Computed values

Task: estimate the r2SCAN+rVV10 with HSE06 band edges result for hexagonal InGaO3(11-20) on an orthorhombic FeAs2(101) substrate, fit 2.
Answer: valence offset (film less substrate) -2.84 eV and conduction offset (film less substrate) -0.867 eV

Task: estimate the r2SCAN+rVV10 result for C2/m Ta2Te3(20-1) on P-4m2 AlInAs2(100) [zincblende (110)] (remark: this method failed a lab check: work of separation).
Answer: work of separation 0.255 J/m²

Task: estimate the r2SCAN+rVV10 with HSE06 band edges result for cubic LaZn(100)/orthorhombic Sr3SiO(010), fit 3 (remark: this method failed a lab check: a barrier's change between two metals on one substrate).
Answer: electron barrier 0.542 eV and hole barrier 0.141 eV

Task: estimate the r2SCAN+rVV10 result for corundum-structured Ga2O3(01−12) with a Re(0001) overlayer.
Answer: spacing 1.36 Å